- α-PbO2-type germanium dioxide (space group Pbcn), Cu_Ge center, 1 out of 8: PET-OMat-S (machine-learned potential) ΔE_sub 5.0 eV
- ordered Hf₀.₅Ti₀.₅SSe (space group P3m1), N_S center (site 2 of 4), 1 out of 12: r2SCAN+D3(BJ) (remark: doubtful) ΔE_sub 1.2 eV
- intermetallic RuAl₂ (space group I4/mmm), Hf_Ru center, 1 out of 9: MACE-MPA-0+D3(BJ) (machine-learned potential) ΔE_sub 2.4 eV
- iron aluminum silicide (FeAl₆Si₂) (space group P6̄2m), Ga_Si center, 1 out of 6: PET-OMAD-S (machine-learned potential) ΔE_sub 0.1 eV
- niobium sulfide (Nb₃S₄) (space group P6₃/m), Ir_Nb center, 1 out of 12: vdW-DF2 (remark: doubtful: it includes the strain energy of another functional's geometry) ΔE_sub 2.7 eV
- HgI2Cl (space group P1), Te substituting for I (site 3 of 4), 1 in 16: DFT-LDA (remark: doubtful: it includes the strain energy of another functional's geometry) ΔE_sub 1.2 eV
- ordered Hf₀.₂₅Zr₀.₂₅Ti₀.₅N (space group P4mm), Nb_Ti center (site 2 of 2), 1 out of 8: r2SCAN meta-GGA ΔE_sub 1.4 eV
- Sc3Rh4Ga (space group R-3m), Al substituting for Ga, 1 in 4: r2SCAN+rVV10 (remark: doubtful: it includes the strain energy of another functional's geometry) ΔE_sub -0.4 eV
- Cd2ZnO3 (space group Imm2), Sb substituting for Cd, 1 in 10: DFT (PBEsol) ΔE_sub 0.3 eV
- GeSbTe3, Pb substituting for Sb in a sheet, 1 in 8: r2SCAN+SOC (remark: doubtful: it includes the strain energy of another functional's geometry) ΔE_sub 0.0 eV
- iron silicide (Fe₁₁Si₅) (space group Pm3̄m), Ga_Fe center (next to 8 Fe), 1 out of 22: r2SCAN meta-GGA ΔE_sub 0.6 eV
- Sr2AuGe3 (space group Fmmm), Cd substituting for Au, 1 in 4: r2SCAN+SOC (remark: doubtful: it includes the strain energy of another functional's geometry) ΔE_sub 1.3 eV
- Cd₃SeTe₂ (space group Cm), Bi_Te center (site 3 of 4), 1 out of 12: DFT-LDA (remark: doubtful: it includes the strain energy of another functional's geometry) ΔE_sub 1.8 eV
- M'-YTaO4 (space group P2/c), Rh substituting for Y, 1 in 4: r2SCAN meta-GGA ΔE_sub 9.3 eV
- intermetallic NbCo₂ (space group Fd3̄m), Fe_Nb center, 1 out of 8: r2SCAN meta-GGA (remark: doubtful: the cells may be in different spin or electronic states, so their differences needn't come from the stated change) ΔE_sub -2.0 eV
- BeCdSn2As4 (space group I-4), Bi substituting for Sn (site 2 of 2), 1 in 8: DFT (PBEsol) ΔE_sub 1.2 eV
- intermetallic NiAg₁₁Sn₄ (space group Pmm2), In_Ag center (site 1 of 7), 1 out of 22: DFT (PBEsol) ΔE_sub 0.3 eV
- L12 AuCu₃ (space group Pm3̄m), Pt_Au center, 1 out of 8: N12 (remark: doubtful) ΔE_sub -0.6 eV
- HfTaS₂Se₂ (space group C2/m), Br_S center, 1 out of 12: DFT-LDA (remark: doubtful: it includes the strain energy of another functional's geometry) ΔE_sub -0.3 eV
- hexagonal Ga2S3 (space group P61), Ge substituting for S (site 3 of 3), 1 in 18: DFT-LDA (remark: doubtful: it includes the strain energy of another functional's geometry) ΔE_sub 2.0 eV
- wolframite-type nickel molybdate, Ta_Ni center, 1 out of 4: r2SCAN meta-GGA (remark: not the ground state; doubtful) ΔE_sub -3.7 eV
- Ba₂WO₃F₄ (space group Cc), Cl_F center (site 3 of 4), 1 out of 16: HSE06 hybrid DFT ΔE_sub 2.3 eV
- intermetallic Mg₂LaPt (space group Cmcm), In_Mg center, 1 out of 12: N12 ΔE_sub -0.6 eV
- intermetallic Pt₂PdZn₄ (space group I4/mmm), Cd_Zn center, 1 out of 16: r2SCAN+SOC (remark: doubtful: it includes the strain energy of another functional's geometry) ΔE_sub 0.5 eV